HSE06 run on monoclinic HfO2 (P2_1/c), pair made of Ti replacing Hf and Sc replacing Hf, charge 0, spin 1/2, about C1 symmetry, nucleus: Hf with 7 O at 2.03 to 2.22 Å, 2.15 Å from the atom with the most spin (remark: a lower, rearranged state exists) finished: net spin on the atom (in its Voronoi cell) = -0.012 electrons, net s spin on the atom (in its PAW sphere) = -0.001 electrons, net p spin on the atom (in its PAW sphere) = -0.001 electrons, net d spin on the atom (in its PAW sphere) = -0.012 electrons